Calculations on Fm-3m RbH(100) on Pm-3m BaSnO3(100) with r²SCAN+rVV10 yield a work of separation of 2.14 J/m², a shortest distance across of 1.91 Å and an interface dipole of -2.93 eV.
With r2SCAN meta-GGA, we obtain for yttrium cobalt boride (YCo₂B₂) [I4/mmm] a formation energy of -0.5 eV/atom.
With r²SCAN+rVV10, we obtain for cubic SiC₂N₄ (110) covered by face-centered cubic Al (110) a shortest distance across of 1.96 Å and an interface dipole of -0.000986 eV.
Calculations on trigonal MgI₂ (0001) covered by cubic Li₂Se (111) with r²SCAN+rVV10 yield a work of separation of 0.231 J/m², a shortest distance across of 2.98 Å and an interface dipole of 0.292 eV.
Calculations on the Hf-Re-Zn compound Hf₂ReZn [Fm3̄m] (partner: sapphire(0001)) with r2SCAN meta-GGA yield a work of adhesion to sapphire(0001) by r2SCAN of 3.12 J/m².